Simulation summary

dissociative splitting of P2(ads) to 2 P(ads) over Si-terminated NbSi₂ (101̄2) by harmonic transition-state theory on rev-vdW-DF2 (remark: this method missed its lab check on barriers; the surface itself rearranges) -> log10 of the forward rate coefficient in s⁻¹ at 200 °C 5.1, log10 of the forward rate coefficient in s⁻¹ at 300 °C 6.4, log10 of the forward rate coefficient in s⁻¹ at 400 °C 7.4
H transfer from adsorbed SiH₃Cl to the Si/Ti-terminated C54-TiSi₂(131) surface (unit cell with a < b < c) to give SiH₂Cl* and H* by harmonic transition-state theory on r2SCAN+rVV10//rev-vdW-DF2 (remark: the same calculation in rev-vdW-DF2 missed its lab check on barriers; it probably has a faster way to split) -> log10 of the forward rate coefficient in s⁻¹ at 200 °C 13.0, log10 of the forward rate coefficient in s⁻¹ at 300 °C 13.1, log10 of the forward rate coefficient in s⁻¹ at 400 °C 13.1, log10 of the reverse rate coefficient in s⁻¹ per surface site at 300 °C, for unit coverages of the reacting species 9.8, log10 of the fraction of gas-phase collisions with the surface that lead to reaction at 300 °C 0.0
splitting of chemisorbed or physisorbed CCCHCC into CHCC* + C2* on aluminum-terminated θ-CuAl₂(001) by harmonic transition-state theory on rev-vdW-DF2 (remark: this method missed its lab check on barriers) -> log10 of the forward rate coefficient in s⁻¹ at 200 °C 4.8, log10 of the forward rate coefficient in s⁻¹ at 300 °C 6.0, log10 of the forward rate coefficient in s⁻¹ at 400 °C 7.0
the reaction SiCl3OH* → SiCl3* + OH* on Si-terminated Mo3Si(110) by harmonic transition-state theory on optB88-vdW//rev-vdW-DF2 (remark: the same calculation in rev-vdW-DF2 missed its lab check on barriers; the barrier may be too low, as DFT didn't follow the whole path; DFT didn't follow the whole path) -> log10 of the forward rate coefficient in s⁻¹ at 200 °C 8.8, log10 of the forward rate coefficient in s⁻¹ at 300 °C 9.3, log10 of the forward rate coefficient in s⁻¹ at 400 °C 9.7, log10 of the reverse rate coefficient in s⁻¹ per surface site at 300 °C, for unit coverages of the reacting species 3.6, log10 of the fraction of gas-phase collisions with the surface that lead to reaction at 300 °C -2.2
surface reaction SiHN(CH₃)₂_ads → N(CH₃)₂_ads + SiH_ads at the Co/Si-terminated (100) surface of CoSi by harmonic transition-state theory on optB88-vdW//rev-vdW-DF2 (remark: the same calculation in rev-vdW-DF2 missed its lab check on barriers) -> log10 of the forward rate coefficient in s⁻¹ at 200 °C 3.9, log10 of the forward rate coefficient in s⁻¹ at 300 °C 5.6, log10 of the forward rate coefficient in s⁻¹ at 400 °C 6.8, log10 of the reverse rate coefficient in s⁻¹ per surface site at 300 °C, for unit coverages of the reacting species 6.3
CCN(ads) → CN(ads) + C(ads) on mixed-terminated (Al/Ir) IrAl(110) by harmonic transition-state theory on RPBE//rev-vdW-DF2 (remark: the surface itself rearranges) -> log10 of the forward rate coefficient in s⁻¹ at 200 °C -2.5, log10 of the forward rate coefficient in s⁻¹ at 300 °C 0.2, log10 of the forward rate coefficient in s⁻¹ at 400 °C 2.0, log10 of the reverse rate coefficient in s⁻¹ per surface site at 300 °C, for unit coverages of the reacting species 3.4
SiH₂OH* ⟶ SiHOH* + H* dissociation on the mixed Ru/Si-terminated (110) facet of RuSi (CsCl type) by harmonic transition-state theory on r2SCAN+rVV10//rev-vdW-DF2 (remark: the same calculation in rev-vdW-DF2 missed its lab check on barriers) -> log10 of the forward rate coefficient in s⁻¹ at 200 °C 7.7, log10 of the forward rate coefficient in s⁻¹ at 300 °C 8.8, log10 of the forward rate coefficient in s⁻¹ at 400 °C 9.5, log10 of the reverse rate coefficient in s⁻¹ per surface site at 300 °C, for unit coverages of the reacting species 9.4
SiH₃* dissociation to SiH₂* and H* on NiSi(010) with mixed Ni/Si termination (indexed with b < a < c) by harmonic transition-state theory on rev-vdW-DF2 (remark: this method missed its lab check on barriers; a pose with a barely broken bond is lower) -> log10 of the forward rate coefficient in s⁻¹ at 200 °C 8.7, log10 of the forward rate coefficient in s⁻¹ at 300 °C 9.4, log10 of the forward rate coefficient in s⁻¹ at 400 °C 9.8
elementary step Rh(C₂H₄)(acac)* → Rh(C₂H₄)* + acac* over the Rh(111) slab, acac: acetylacetonate by harmonic transition-state theory on r2SCAN+rVV10//rev-vdW-DF2 (remark: the same calculation in rev-vdW-DF2 missed its lab check on barriers; the slab's lower magnetic state isn't used) -> log10 of the forward rate coefficient in s⁻¹ at 200 °C 9.6, log10 of the forward rate coefficient in s⁻¹ at 300 °C 10.2, log10 of the forward rate coefficient in s⁻¹ at 400 °C 10.7, log10 of the reverse rate coefficient in s⁻¹ per surface site at 300 °C, for unit coverages of the reacting species 10.7
loss of one H atom from adsorbed CH₃NH to the W(110) surface, leaving CH₂NH* and H* by harmonic transition-state theory on rev-vdW-DF2 (remark: this method missed its lab check on barriers) -> log10 of the forward rate coefficient in s⁻¹ at 200 °C 7.3, log10 of the forward rate coefficient in s⁻¹ at 300 °C 8.2, log10 of the forward rate coefficient in s⁻¹ at 400 °C 8.8, log10 of the reverse rate coefficient in s⁻¹ per surface site at 300 °C, for unit coverages of the reacting species 1.3
CCHC(a) → CCC(a) + H(a) on the Al-terminated (110) face of Al₃Ta by harmonic transition-state theory on r2SCAN+rVV10//rev-vdW-DF2 (remark: the same calculation in rev-vdW-DF2 missed its lab check on barriers) -> log10 of the forward rate coefficient in s⁻¹ at 200 °C -0.1, log10 of the forward rate coefficient in s⁻¹ at 300 °C 2.2, log10 of the forward rate coefficient in s⁻¹ at 400 °C 3.9, log10 of the reverse rate coefficient in s⁻¹ per surface site at 300 °C, for unit coverages of the reacting species 1.0
Mo(CH₂CHCH₂)(CO)* → Mo(CO)* + CH₂CHCH₂* on Mo(321) by harmonic transition-state theory on optB88-vdW//rev-vdW-DF2 (remark: the same calculation in rev-vdW-DF2 missed its lab check on barriers) -> log10 of the forward rate coefficient in s⁻¹ at 200 °C 5.8, log10 of the forward rate coefficient in s⁻¹ at 300 °C 7.0, log10 of the forward rate coefficient in s⁻¹ at 400 °C 7.8, log10 of the reverse rate coefficient in s⁻¹ per surface site at 300 °C, for unit coverages of the reacting species 8.1